First-principles data

* Mg2V2O7 (space group P-1), N on O's site, site 2i at 0.29 0.58 0.04, in the growth that favours it most: r2SCAN with HSE06 band edges (remark: further charges may be stable) formation energy with Fermi level in mid gap 3.97 eV
* Mg2HgSe3 (space group Cc, monoclinic), Mg vacancy (V_{Mg}), Wyckoff position 4a (0.0, 0.25, 0.5): r2SCAN+rVV10 with HSE06 band edges unpaired electrons (charge +2) 0.00, unpaired electrons (charge -1) 1, unpaired electrons (charge -2) 0.00
* Sr3MgPtO6(10-11) surface (space group R-3c, rhombohedral), top layer O, then SrMg, from the bulk band edges: r2SCAN meta-GGA electron affinity 0.89 eV
* Ti2VIr(011) surface (space group Ama2, orthorhombic), top layer Ti, then TiVIr and, on the other side, top layer Ti2Ir, then V: r2SCAN meta-GGA mean surface energy 2.52 J/m², mean tensile surface stress averaged over directions 1.6 N/m
* 2H-SnS2 (space group P-3m1), interstitial Sn: r2SCAN+rVV10 with HSE06 band edges (remark: further charges may be stable) emission width at 300 K (electron capture at charge +3) 0.24 eV
* KPuSnS3 (space group P2_1/m, monoclinic): r2SCAN+rVV10 net moment 0.83 μB/atom
* zirconium oxide (ZrO2) (space group P4_2/nmc, tetragonal), electron trapped by its own lattice distortion: r2SCAN meta-GGA trapping energy 0.13 eV, level below conduction band 0.91 eV, distortion energy 0.78 eV
* In2BP3O12(10-12) surface (space group P6_3/m, hexagonal), top layer O (out of InO), then a half-occupied layer of O, a half-occupied layer of O, a half-occupied layer of O, a half-occupied layer of O, P, P, In (out of InO) and 2 O: r2SCAN meta-GGA surface energy 0.97 J/m2